compound	symmetry	case	functional	remark	formation enthalpy [eV]
trigonal ordered GaSe₀.₇₅S₀.₂₅	P3m1, trigonal	neutral Ga vacancy (site 1 of 4), supercell size: 32 atoms, reference: pure elements	PBE+D3(BJ)	-	2.7
tetragonal ordered Hf₀.₇₅Zr₀.₂₅O₂	I4̄2m, tetragonal	neutral Zr-on-Hf antisite (4-fold site), supercell size: 24 atoms, reference: pure elements	MACE-MPA-0 (machine-learned potential)	-	0.6
monoclinic ordered CdAs₀.₅P₁.₅	C2, monoclinic	neutral Cu interstitial, supercell size: 24 atoms, reference: pure elements	PBEsol	-	1.0
cubic ordered Cd₀.₂₅Hg₀.₇₅Te	P4̄3m, cubic	neutral Cd vacancy, supercell size: 32 atoms, reference: pure elements	r²SCAN	doubtful	2.1
TiZrCN	R3m	neutral N-on-C antisite, 28-atom cell, from the pure elements	PBEsol	-	-2.1
rhombohedral InAlO₃	R32, rhombohedral	neutral Al-on-In antisite, supercell size: 40 atoms, reference: pure elements	SevenNet-l3i5 (machine-learned potential)	-	-3.4
tetragonal NaCrN₂	I4̄2d, tetragonal	neutral Na vacancy, supercell size: 32 atoms, reference: pure elements	PBE	-	1.4
ordoñezite (ZnSb₂O₆)	-	neutral Zn vacancy, supercell size: 36 atoms, reference: pure elements	MACE-MPA-0 (machine-learned potential)	-	5.9
fully lithiated graphite (LiC₆)	-	neutral Li vacancy, (0001) biaxial strain ε = -3%, 42-atom cell, C-rich limit	PBEsol	-	0.0
orthorhombic ordered AlSeCl₀.₅Br₀.₅	Pmm2, orthorhombic	neutral Li interstitial, biaxial ε∥ = -1.2%, (001) plane in the ordered lattice's basis, cell size 24 atoms, μi at pure-element values	PBE+D3(BJ)	-	-0.5
monoclinic ordered Hf₀.₂₅Ti₀.₂₅Zr₀.₅SiO₄	C2, monoclinic	neutral O vacancy (site 3 of 8), supercell size: 24 atoms, reference: pure elements	PW91	doubtful: it includes the strain energy of another functional's geometry	5.5
monoclinic LiGaSiO₄	C2/m, monoclinic	neutral H interstitial, supercell size: 28 atoms, reference: pure elements	r²SCAN	-	3.0
tetragonal ThCr₄Al₈	I4/mmm, tetragonal	neutral Th-on-Al antisite (12-fold site), supercell size: 26 atoms, reference: pure elements	r²SCAN	doubtful: it includes the strain energy of another functional's geometry	2.0
orthorhombic BaTiO₃	Amm2, orthorhombic	neutral O vacancy (next to 1 Ti), supercell size: 30 atoms, reference: pure elements	PBE	-	5.3
tetragonal ordered Ge₀.₅Si₀.₅O₂	I4̄, tetragonal	neutral Si vacancy, supercell size: 30 atoms, reference: pure elements	PBEsol	-	12.1
half-Heusler NiMnSb	-	neutral Ni vacancy, supercell size: 24 atoms, reference: pure elements	PBE	-	1.1
monoclinic Ge₅Si₂C₅	Pm, monoclinic	neutral C vacancy (site 5 of 5), supercell size: 24 atoms, reference: pure elements	PBEsol	-	0.6
orthorhombic ordered Hf₀.₇₅Ti₀.₂₅O₂	C222, orthorhombic	neutral O vacancy (site 2 of 3), supercell size: 36 atoms, reference: pure elements	optB86b-vdW	doubtful: it includes the strain energy of another functional's geometry	7.0
rhombohedral SrSn₂As₂	R3̄m, rhombohedral	neutral As vacancy, 35-atom supercell at +1.6% equibiaxial strain parallel to (0001), pure elements as reservoirs	PBEsol	-	2.0
trigonal Hf₂ZrS₅Te	P3m1, trigonal	neutral H interstitial, supercell size: 36 atoms, reference: pure elements	PET-OMat-S (machine-learned potential)	doubtful: it includes the strain energy of another functional's geometry	0.6
M'-YTaO4	P2/c	neutral O interstitial, 24-atom cell, from the pure elements	PBE	-	1.4
trigonal ordered HfS₀.₅SeTe₀.₅	P3m1, trigonal	neutral S vacancy, supercell size: 24 atoms, reference: pure elements	r²SCAN+D3(BJ)	-	5.0
HfSi4C5	I-4	neutral C vacancy (next to 4 Si), 40-atom cell, from the pure elements	PW91	doubtful: it includes the strain energy of another functional's geometry	3.7
rhombohedral ordered TiPtGe₀.₅Si₀.₅	R3m, rhombohedral	neutral Si vacancy, supercell size: 24 atoms, reference: pure elements	TPSS	doubtful: it includes the strain energy of another functional's geometry	4.1